PbI₂, 2D slab, biaxial strain ε∥ = +2%
functional: PBE
remark: without LO-TO splitting
highest optical phonon frequency at Γ: 109 cm⁻¹

ZnSnSb₂ [I4̄2d], -0.8% [001] uniaxial strain
functional: PET-MAD-S 1.6 (machine-learned potential)
remark: without LO-TO splitting
highest optical phonon frequency at Γ: 204 cm⁻¹